Calculated properties

Formula & Case & Functional & Remark & Result \\
\hline
perovskite BaTiO$_{3}$/BaSnO$_{3}$ (111) superlattice & 3 and 1 cation planes in turn, stress-free, space group R-3m, pseudocubic axes a ≤ b ≤ c, single domain at 0 K and fixed strain & DFT (LDA) & the same calculation in r2SCAN+rVV10 missed its lab check; functionals disagree on whether it's polar & orientationally averaged static dielectric constant 640; cross-plane static dielectric constant κ 80.7; static dielectric constant ε$_{0}$ in the a direction 640; static permittivity ε$_{b}$ 640; static permittivity parallel to the c axis 640 \\
PbTiO$_{3}$ with the perovskite structure & (110) film at +2% biaxial strain, space group P1, pseudocubic axes a ≤ b, single domain at 0 K and fixed strain & r²SCAN+rVV10 with PBEsol's Born charges and ε∞ & this method missed its lab check; the cell is polar, so this may be a frozen ferroelectric's response & orientationally averaged static dielectric constant 99.8; static dielectric constant ε$_{s}$ normal to the film plane 73.9; static dielectric constant ε$_{0}$ in the a direction 86.0; static permittivity ε$_{b}$ 52.9; static permittivity parallel to the c axis 160 \\
tetragonal (P42/nmc) Hf$_{0.5}$Zr$_{0.5}$O$_{2}$ co-doped with 6.25 at.% Sr and 6.25 at.% W (cation basis) & stress-free, one quasi-random Hf14Zr14Sr2W2O64 cell & DFT-r2SCAN & the same calculation in r2SCAN+rVV10 missed its lab check; the tetragonal cell is distorted, and is tetragonal only on average; functionals disagree widely & tr(ε^S)/3 (static, relative) 67.8; minimum principal static dielectric constant (clamped, constant strain) 21.0; intermediate principal static dielectric constant at constant strain 54.9; maximum principal static dielectric constant, strain-clamped 127.6 \\
(110) MgO/ZnO superlattice in the rock-salt structure & 1 and 1 cation planes in turn, stress-free, space group P4/mmm, pseudocubic axes a ≤ b, single domain at 0 K and fixed strain & DFT-PBEsol & not checked against measurements; r2SCAN+rVV10 misses the rise in permittivity seen in real (Be,Mg)O films & orientationally averaged static dielectric constant 16.4; cross-plane static dielectric constant κ 16.6; static dielectric constant ε$_{0}$ in the a direction 16.6; static permittivity ε$_{b}$ 16.6; static permittivity parallel to the c axis 15.9 \\
Na-substituted polar orthorhombic ZrO$_{2}$ with Na on 6.25% of cation sites and 4.69% of the O sites vacant to compensate it & stress-free, one quasi-random Zr30Na2O61 cell & DFT-PBEsol & - & tr(ε^S)/3 (static, relative) 26.3; static k value along the long a-axis at fixed strain 23.0; static dielectric constant along b at fixed strain 26.8; static dielectric constant along the polar c axis at fixed strain 29.3 \\
monoclinic (P21/c) Hf0.5Zr0.5O2 with N on 3.12% of the anion sites and compensating vacancies on 1.56% of the O sites & clamped to the polar phase's (111) plane at +2% biaxial strain, in its own lowest orientation, one quasi-random Hf16Zr16O61N2 cell & DFT-PBEsol & not checked against measurements & tr(ε^S)/3 (static, relative) 20.6; out-of-plane static dielectric constant (constant strain, long axis ~55° and twofold axis ~55° from the film normal, normal inside the obtuse angle) 21.3; direction-averaged optical permittivity 5.37; minimum principal static dielectric constant (clamped, constant strain) 17.4; intermediate principal static dielectric constant at constant strain 21.8; maximum principal static dielectric constant, strain-clamped 22.5 \\
tetragonal (P42/nmc) Hf0.5Zr0.5O2 with Al on 3.12% of the cation sites and H on 1.56% of the anion sites & stress-free, one quasi-random Zr16Hf15AlO63H cell & DFT (LDA) & the same calculation in r2SCAN+rVV10 missed its lab check; the cell is held, and may deform if free; functionals disagree widely & tr(ε^S)/3 (static, relative) 40.8; minimum principal static dielectric constant (clamped, constant strain) 20.7; intermediate principal static dielectric constant at constant strain 50.1; maximum principal static dielectric constant, strain-clamped 51.7 \\